Relaxed structures from a DFT study of S on As's site at the Ga core of the Frank partial of vacancy type in GaAs (F-43m)

They can include metastable forms and reference structures, such as a clean host or a free molecule. Learned potentials proposed many of the starting structures, and made any amorphous part.

The defect in the dipole's cell (As307Ga308S, charge +1), relaxed in r2SCAN:
616
Lattice="21.3215 -21.2769 -1.8854 20.0624 21.2769 1.9412 0 0 16.0337" pbc="T T T"
As 23.968 -11.874 0.05
Ga 26.287 -11.042 0.028
As 26.288 -8.579 0.034
Ga 28.528 -7.597 0.021
As 33.073 -7.454 0.031
Ga 7.864 -6.641 0.043
Ga 35.279 -6.263 0.05
As 21.684 -5.319 0.05
As 28.497 -5.171 0.042
Ga 23.975 -4.554 0.03
As 7.914 -4.172 0.032
As 35.288 -3.735 0.045
Ga 10.277 -3.617 -0.032
Ga 3.355 -2.958 0.03
As 24.057 -2.123 0.041
Ga 26.316 -1.277 0.042
As 3.499 -0.472 0.042
As 37.72 -0.354 0.047
As 19.11 -18.341 0.091
Ga 21.497 -17.579 0.093
As 21.584 -15.116 0.072
Ga 23.941 -14.338 0.059
Ga 16.944 -14.106 0.077
As 16.996 -11.641 0.07
Ga 19.341 -10.954 0.064
Ga 12.427 -10.404 0.077
As 19.369 -8.505 0.062
As 12.442 -7.95 0.089
Ga 21.688 -7.764 0.05
Ga 14.809 -7.391 0.058
As 14.841 -4.959 0.06
Ga 17.185 -4.328 0.065
Ga 30.566 -3.892 0.062
Ga 37.648 -2.85 0.053
As 17.239 -1.91 0.086
Ga 19.549 -1.171 0.063
Ga 12.701 -0.593 0.094
Ga 14.953 2.119 0.216
As 12.599 1.739 0.871
Ga 9.471 7.57 1.784
As 7.36 6.184 1.937
As 14.092 7.657 1.923
As 9.532 10.032 1.875
As 16.307 11.026 1.949
Ga 11.686 11.332 1.911
Ga 27.459 -14.292 2.034
As 27.473 -11.787 2.039
Ga 29.684 -10.624 2.014
As 29.762 -8.155 2.03
Ga 25.136 -7.784 2.039
Ga 31.897 -6.791 2.04
As 25.097 -5.329 2.041
Ga 27.336 -4.404 2.026
As 31.914 -4.271 2.039
As 4.505 -3.837 2.032
Ga 6.894 -3.167 2.034
Ga 34.084 -2.927 2.047
S 27.471 -2.036 2.03
Ga 22.961 -1.247 2.047
As 7.174 -0.653 2.023
As 34.097 -0.312 2.041
Ga 4.815 0.316 2.021
Ga 31.91 0.954 2.03
As 22.983 1.177 2.044
Ga 25.291 1.948 2.032
As 4.97 2.818 2.01
As 32.155 3.45 2.022
Ga 7.376 3.606 2.017
Ga 34.54 4.026 2.024
As 25.301 4.352 2.023
As 18.536 4.524 2.043
Ga 27.645 4.921 2.02
Ga 20.823 5.303 2.026
As 34.648 6.512 2.013
As 27.725 7.354 2.005
As 20.845 7.741 1.992
Ga 30.102 7.861 2.007
Ga 23.159 8.476 1.996
Ga 16.337 8.584 1.962
As 30.122 10.317 1.999
As 23.188 10.919 1.982
Ga 25.526 11.602 1.988
Ga 18.613 11.865 1.964
As 25.562 14.05 1.978
As 18.638 14.321 1.954
Ga 20.979 15.102 1.966
As 21.046 17.562 1.958
As 22.682 -18.407 2.102
Ga 17.944 -17.489 2.094
As 25.119 -15.147 2.066
As 18.063 -15.011 2.081
Ga 20.425 -14.279 2.077
As 20.475 -11.816 2.067
As 13.543 -11.339 2.07
Ga 22.81 -11.051 2.056
Ga 15.895 -10.719 2.073
As 22.828 -8.593 2.053
As 15.916 -8.269 2.074
As 8.957 -7.569 2.054
Ga 18.261 -7.626 2.067
Ga 11.306 -6.964 2.064
As 18.283 -5.189 2.071
As 11.321 -4.48 2.07
Ga 20.592 -4.458 2.059
Ga 13.729 -4.114 2.067
As 20.666 -2.021 2.062
As 13.704 -1.718 2.075
Ga 16.08 -1.074 2.081
Ga 38.959 0.457 2.051
As 16.254 1.317 2.092
Ga 18.52 2.095 2.062
Ga 13.993 5.263 2.126
As 11.568 4.748 2.536
As 12.744 1.5 3.386
As 10.848 6.888 3.66
Ga 12.897 8.28 3.905
As 12.892 10.714 3.923
As 15.15 14.25 3.943
As 17.506 17.598 3.948
As 19.973 20.876 3.949
Ga 26.275 -11.041 4.043
As 26.28 -8.576 4.044
As 12.445 -7.938 4.045
Ga 28.504 -7.563 4.012
As 33.078 -7.467 4.043
As 28.485 -5.148 4.018
Ga 30.566 -3.889 4.013
Ga 3.356 -2.961 4.029
Ga 26.319 -1.281 4.027
As 3.504 -0.477 4
Ga 1.167 0.396 3.996
Ga 35.376 0.523 4.044
As 26.413 1.103 4.018
Ga 21.855 2.019 4.049
Ga 15.039 2.113 4.028
As 8.554 2.613 4.045
As 35.622 3.051 4.033
Ga 3.751 3.651 3.996
As 28.734 4.105 4.042
As 21.913 4.451 4.037
Ga 31.123 4.47 4.035
Ga 24.22 5.187 4.042
Ga 17.43 5.347 4.045
As 31.21 6.929 4.016
Ga 33.573 7.479 4.019
As 24.272 7.616 4.001
As 17.438 7.78 3.986
Ga 26.611 8.273 3.987
Ga 19.735 8.585 3.998
As 26.641 10.706 3.986
As 19.748 11.033 3.975
Ga 29.015 11.249 3.999
Ga 15.133 11.771 3.952
Ga 22.075 11.794 3.983
As 22.12 14.25 3.973
Ga 24.474 14.967 3.983
Ga 17.47 15.129 3.956
Ga 19.876 18.398 3.958
As 19.112 -18.342 4.102
Ga 21.499 -17.583 4.107
As 21.583 -15.119 4.084
Ga 23.938 -14.342 4.074
Ga 16.948 -14.104 4.083
As 23.961 -11.876 4.062
As 16.999 -11.641 4.075
Ga 19.344 -10.953 4.072
Ga 12.435 -10.392 4.059
As 19.372 -8.504 4.07
Ga 21.692 -7.764 4.061
Ga 14.809 -7.37 4.084
Ga 7.857 -6.637 4.059
Ga 35.28 -6.265 4.058
As 21.688 -5.32 4.063
As 14.833 -4.933 4.094
Ga 23.979 -4.555 4.059
Ga 17.181 -4.325 4.078
As 7.899 -4.165 4.063
As 35.288 -3.736 4.053
Ga 37.647 -2.849 4.064
As 24.06 -2.125 4.05
As 17.239 -1.906 4.069
Ga 19.549 -1.165 4.061
Ga 12.707 -0.785 4.135
As 37.719 -0.353 4.055
Ga 8.247 0.111 4.147
As 30.557 0.52 4.062
As 19.558 1.264 4.092
As 15.169 4.506 4.087
Ga 10.267 -3.642 4.176
Ga 11.026 3.094 4.251
Ga 29.695 -1.687 4.371
As 10.352 -1.223 4.816
Ga 28.608 1.82 4.809
Ga 9.557 7.327 5.785
As 9.597 9.881 5.832
As 7.348 6.147 5.9
As 13.993 7.527 5.939
Ga 11.686 11.309 5.925
Ga 27.493 -14.312 6.046
As 27.487 -11.802 6.035
Ga 29.709 -10.659 5.951
As 29.76 -8.173 5.994
Ga 31.889 -6.793 6.038
Ga 27.397 -4.385 6.043
As 31.894 -4.275 6.038
As 4.469 -3.852 6.042
As 27.725 -1.955 6.01
Ga 4.667 0.337 6.03
As 22.945 1.166 6.048
Ga 25.23 1.889 6.017
As 4.953 2.82 5.999
As 32.165 3.434 6.038
Ga 7.376 3.598 6.018
Ga 34.541 4.032 6.037
As 25.349 4.322 6.019
Ga 27.672 5.058 6.023
Ga 20.806 5.292 6.042
As 34.653 6.516 6.026
As 27.711 7.454 6.011
As 20.857 7.733 5.998
Ga 30.106 7.882 6.013
Ga 16.25 8.516 5.98
Ga 23.169 8.477 6.003
As 30.131 10.334 6.006
As 23.189 10.918 5.989
As 16.283 10.98 5.962
Ga 25.532 11.582 5.996
Ga 18.593 11.842 5.975
As 25.561 14.035 5.99
As 18.628 14.305 5.964
Ga 20.971 15.093 5.973
As 21.044 17.556 5.963
As 22.694 -18.406 6.114
Ga 17.944 -17.486 6.103
As 25.137 -15.148 6.075
As 18.062 -15.007 6.09
Ga 20.422 -14.276 6.086
As 20.476 -11.813 6.077
As 13.537 -11.312 6.078
Ga 22.81 -11.045 6.067
Ga 15.897 -10.727 6.079
As 22.835 -8.586 6.064
As 15.921 -8.283 6.077
Ga 25.142 -7.768 6.051
As 8.971 -7.575 6.06
Ga 18.263 -7.628 6.076
Ga 11.356 -7.092 6.077
As 25.143 -5.315 6.051
As 18.282 -5.193 6.079
As 11.408 -4.664 6.084
Ga 20.592 -4.461 6.07
Ga 13.742 -4.01 6.101
Ga 6.835 -3.169 6.064
Ga 34.078 -2.943 6.055
As 20.654 -2.027 6.071
As 13.853 -1.566 6.144
Ga 22.96 -1.257 6.063
Ga 16.201 -1.031 6.09
As 6.924 -0.638 6.083
As 34.136 -0.327 6.053
Ga 38.969 0.454 6.061
Ga 31.965 0.91 6.059
As 16.055 1.371 6.135
Ga 18.385 2.111 6.081
As 18.507 4.536 6.07
Ga 13.897 5.078 6.073
As 12.107 3.436 6.384
As 10.381 -1.188 7.342
Ga 28.619 1.835 7.281
As 10.704 6.866 7.842
Ga 12.83 8.203 7.935
As 12.874 10.666 7.935
Ga 26.286 -11.043 8.044
As 26.288 -8.583 8.048
Ga 28.533 -7.617 8.023
As 33.069 -7.453 8.049
As 28.505 -5.204 8.034
As 7.914 -4.172 8.048
Ga 30.556 -3.901 8.039
Ga 10.276 -3.618 7.985
Ga 3.355 -2.958 8.047
Ga 26.372 -1.2 8.042
Ga 8.333 0.206 7.963
Ga 1.165 0.398 8.035
As 30.546 0.515 8.048
As 26.403 1.17 8.033
As 8.586 2.822 8.045
As 35.625 3.051 8.04
Ga 3.771 3.652 8.005
As 28.742 4.128 8.013
As 21.923 4.449 8.039
Ga 31.129 4.497 8.023
Ga 24.229 5.18 8.007
As 31.213 6.949 8.019
Ga 33.575 7.501 8.024
As 24.273 7.611 8.009
As 17.447 7.78 7.982
Ga 26.61 8.27 8.032
Ga 19.741 8.582 7.992
As 26.638 10.702 8.012
As 19.749 11.029 7.981
Ga 29.009 11.247 8.009
Ga 15.111 11.756 7.957
Ga 22.075 11.787 7.991
As 15.143 14.244 7.953
As 22.112 14.242 7.981
Ga 24.46 14.955 7.987
Ga 17.466 15.127 7.964
As 17.507 17.599 7.957
Ga 19.882 18.401 7.966
As 19.999 20.879 7.957
As 19.112 -18.341 8.108
Ga 21.498 -17.579 8.11
As 21.585 -15.116 8.089
Ga 23.941 -14.339 8.076
Ga 16.951 -14.096 8.094
As 23.968 -11.875 8.066
As 17.002 -11.632 8.087
Ga 19.348 -10.947 8.081
Ga 12.43 -10.4 8.094
As 19.378 -8.497 8.079
As 12.444 -7.946 8.106
Ga 21.699 -7.754 8.069
Ga 14.812 -7.388 8.076
Ga 7.864 -6.642 8.06
Ga 35.275 -6.26 8.068
As 21.707 -5.308 8.07
As 14.843 -4.957 8.079
Ga 24.006 -4.545 8.058
Ga 17.187 -4.326 8.085
As 35.28 -3.732 8.068
Ga 37.643 -2.849 8.072
As 24.117 -2.11 8.051
As 17.245 -1.908 8.108
Ga 29.587 -1.692 8.145
Ga 19.558 -1.17 8.089
Ga 12.7 -0.592 8.112
As 3.499 -0.473 8.059
As 37.718 -0.353 8.066
Ga 35.374 0.522 8.063
As 19.568 1.259 8.053
Ga 21.864 2.018 8.054
As 15.11 4.524 8.117
Ga 17.386 5.35 8.08
Ga 14.954 2.12 8.234
Ga 10.728 4.356 8.161
As 12.6 1.74 8.887
Ga 9.469 7.575 9.798
As 14.092 7.658 9.94
As 9.527 10.037 9.887
Ga 11.683 11.332 9.929
Ga 29.683 -10.623 10.031
As 29.757 -8.156 10.047
Ga 27.404 -4.395 10.043
As 4.505 -3.837 10.049
As 27.731 -1.959 10.047
As 7.173 -0.653 10.04
Ga 4.815 0.317 10.037
Ga 31.898 1.02 10.047
Ga 25.288 1.96 10.049
As 4.97 2.819 10.027
As 32.168 3.495 10.038
Ga 7.376 3.607 10.034
Ga 34.554 4.043 10.041
As 25.304 4.362 10.04
Ga 27.649 4.929 10.037
Ga 20.826 5.303 10.042
As 7.359 6.186 9.954
As 34.657 6.526 10.03
As 27.727 7.36 10.022
As 20.846 7.74 10.009
Ga 30.103 7.872 10.025
Ga 23.163 8.469 10.013
Ga 16.337 8.584 9.979
As 30.124 10.326 10.016
As 23.19 10.914 9.999
As 16.307 11.026 9.967
Ga 25.527 11.601 10.005
Ga 18.614 11.865 9.981
As 25.562 14.048 9.995
As 18.638 14.321 9.972
Ga 20.979 15.102 9.983
As 21.046 17.562 9.976
As 22.683 -18.407 10.119
Ga 17.947 -17.487 10.11
As 25.119 -15.148 10.083
As 18.066 -15.009 10.097
Ga 20.427 -14.276 10.094
Ga 27.459 -14.291 10.051
As 20.479 -11.813 10.084
As 27.472 -11.787 10.056
As 13.548 -11.332 10.088
Ga 22.814 -11.046 10.073
Ga 15.9 -10.713 10.09
As 22.839 -8.587 10.07
As 15.921 -8.263 10.091
Ga 25.147 -7.771 10.056
As 8.957 -7.568 10.072
Ga 18.268 -7.62 10.084
Ga 11.306 -6.963 10.081
Ga 31.889 -6.788 10.057
As 25.148 -5.318 10.058
As 18.293 -5.184 10.088
As 11.321 -4.479 10.087
Ga 20.606 -4.452 10.076
As 31.887 -4.269 10.057
Ga 13.728 -4.112 10.084
Ga 6.894 -3.168 10.051
Ga 34.059 -2.925 10.064
As 20.698 -2.017 10.078
As 13.704 -1.717 10.092
Ga 23.006 -1.247 10.064
Ga 16.08 -1.073 10.098
As 34.075 -0.295 10.057
Ga 38.96 0.457 10.068
As 22.988 1.179 10.061
As 16.257 1.318 10.109
Ga 18.523 2.096 10.079
As 18.538 4.524 10.06
Ga 13.992 5.264 10.143
As 11.566 4.751 10.554
As 12.744 1.502 11.402
As 10.845 6.893 11.677
Ga 29.588 -1.69 11.942
Ga 12.896 8.281 11.922
As 12.89 10.714 11.94
Ga 28.509 -7.584 12.045
Ga 3.356 -2.961 12.045
As 3.504 -0.477 12.017
Ga 1.167 0.396 12.012
As 30.548 0.515 12.047
Ga 15.04 2.114 12.043
As 35.626 3.054 12.048
Ga 3.751 3.651 12.013
As 31.213 6.948 12.033
Ga 33.579 7.487 12.036
As 24.275 7.612 12.022
As 17.439 7.78 12.003
Ga 26.612 8.273 12.006
Ga 19.735 8.585 12.014
As 26.642 10.706 12.004
As 19.749 11.033 11.992
Ga 29.015 11.25 12.018
Ga 15.131 11.772 11.969
Ga 22.077 11.792 11.999
As 22.121 14.249 11.989
As 15.147 14.251 11.96
Ga 24.474 14.966 12
Ga 17.468 15.129 11.973
As 17.503 17.598 11.965
Ga 19.874 18.398 11.974
As 19.974 20.876 11.965
As 19.112 -18.342 12.119
Ga 21.499 -17.583 12.124
As 21.582 -15.119 12.102
Ga 23.938 -14.343 12.091
Ga 16.949 -14.102 12.099
As 23.96 -11.877 12.08
As 17.002 -11.638 12.092
Ga 26.273 -11.043 12.061
Ga 19.347 -10.949 12.089
Ga 12.435 -10.391 12.077
As 26.279 -8.581 12.064
As 19.378 -8.499 12.086
As 12.446 -7.937 12.062
Ga 21.7 -7.756 12.076
As 33.074 -7.466 12.058
Ga 14.809 -7.369 12.101
Ga 7.857 -6.638 12.076
Ga 35.276 -6.262 12.074
As 21.709 -5.31 12.077
As 28.491 -5.182 12.059
As 14.834 -4.932 12.11
Ga 24.009 -4.547 12.065
Ga 17.183 -4.323 12.091
As 7.899 -4.165 12.08
Ga 30.554 -3.897 12.07
As 35.28 -3.733 12.065
Ga 37.642 -2.848 12.079
As 24.118 -2.113 12.074
As 17.245 -1.905 12.081
Ga 19.557 -1.165 12.068
Ga 26.375 -1.207 12.062
As 37.717 -0.352 12.07
Ga 35.373 0.524 12.051
As 26.402 1.164 12.064
As 19.562 1.264 12.109
Ga 21.86 2.02 12.068
As 8.553 2.614 12.062
As 28.742 4.121 12.06
As 15.169 4.507 12.103
As 21.916 4.451 12.055
Ga 31.128 4.495 12.051
Ga 24.224 5.181 12.067
Ga 17.431 5.348 12.062
Ga 10.266 -3.642 12.193
Ga 12.705 -0.784 12.151
Ga 8.246 0.111 12.164
Ga 11.026 3.095 12.267
As 10.351 -1.223 12.832
Ga 28.618 1.833 12.809
Ga 9.556 7.331 13.804
As 7.347 6.148 13.917
As 9.592 9.886 13.853
Ga 11.683 11.31 13.941
Ga 29.709 -10.66 13.98
As 29.761 -8.173 14.031
Ga 4.667 0.338 14.047
Ga 31.964 0.909 14.038
As 4.953 2.821 14.016
As 32.165 3.434 14.039
Ga 7.376 3.599 14.034
Ga 34.541 4.032 14.049
Ga 27.672 5.058 14.045
As 34.654 6.516 14.043
As 13.993 7.526 13.955
As 27.711 7.454 14.03
As 20.857 7.733 14.015
Ga 30.106 7.882 14.035
Ga 16.249 8.516 13.996
Ga 23.169 8.477 14.021
As 30.131 10.335 14.026
As 23.189 10.918 14.006
As 16.283 10.979 13.978
Ga 25.532 11.582 14.014
Ga 18.592 11.842 13.991
As 25.561 14.035 14.007
As 18.628 14.305 13.98
Ga 20.971 15.093 13.988
As 21.044 17.556 13.978
As 22.694 -18.406 14.131
Ga 17.942 -17.487 14.119
As 25.137 -15.148 14.092
As 18.061 -15.009 14.107
Ga 20.421 -14.277 14.103
Ga 27.493 -14.312 14.064
As 20.475 -11.814 14.094
As 27.487 -11.802 14.053
As 13.533 -11.318 14.095
Ga 22.809 -11.046 14.084
Ga 15.894 -10.731 14.096
As 22.835 -8.587 14.081
As 15.919 -8.287 14.093
Ga 25.142 -7.769 14.069
As 8.971 -7.575 14.078
Ga 18.261 -7.63 14.09
Ga 11.355 -7.092 14.094
Ga 31.889 -6.793 14.055
As 25.141 -5.316 14.073
As 18.281 -5.195 14.091
As 11.408 -4.664 14.1
Ga 20.591 -4.462 14.077
Ga 27.395 -4.386 14.066
As 31.893 -4.274 14.071
Ga 13.741 -4.01 14.117
As 4.469 -3.852 14.058
Ga 6.835 -3.168 14.081
Ga 34.078 -2.943 14.071
As 20.653 -2.028 14.08
As 27.722 -1.956 14.099
Ga 22.959 -1.257 14.064
Ga 16.201 -1.031 14.101
As 6.924 -0.638 14.101
As 34.137 -0.327 14.062
Ga 38.969 0.454 14.075
As 22.945 1.166 14.07
As 16.054 1.371 14.15
Ga 25.23 1.888 14.079
Ga 18.385 2.111 14.096
As 25.349 4.321 14.055
As 18.507 4.536 14.086
Ga 13.896 5.077 14.089
Ga 20.806 5.292 14.059
As 13.853 -1.565 14.158
As 12.107 3.434 14.4
Ga 28.608 1.821 15.282
As 10.382 -1.187 15.359
Ga 29.693 -1.69 15.731
As 10.704 6.865 15.859
Ga 8.333 0.206 15.98
As 30.554 0.519 16.034
Ga 3.771 3.651 16.022
As 28.734 4.111 16.03
Ga 31.123 4.472 16.038
Ga 24.225 5.186 16.033
As 31.21 6.931 16.037
Ga 33.57 7.493 16.042
As 24.27 7.615 16.03
As 17.446 7.78 15.998
Ga 12.83 8.202 15.952
Ga 19.741 8.582 16.008
As 12.874 10.665 15.95
As 26.638 10.702 16.03
As 19.749 11.03 15.997
Ga 29.009 11.246 16.028
Ga 15.111 11.756 15.973
Ga 22.074 11.789 16.007
As 15.143 14.243 15.966
As 22.111 14.244 15.997
Ga 24.46 14.956 16.004
Ga 17.466 15.127 15.98
As 17.507 17.599 15.97
Ga 19.882 18.401 15.981
As 19.999 20.879 15.973
Ga 1.165 0.398 16.052
Ga 35.377 0.521 16.071
As 26.414 1.107 16.079
As 19.564 1.258 16.069
Ga 21.859 2.017 16.073
As 8.586 2.822 16.062
As 35.622 3.048 16.055
As 21.921 4.449 16.057
As 15.11 4.523 16.133
Ga 17.385 5.35 16.096
Ga 26.609 8.27 16.051
Ga 10.729 4.355 16.176
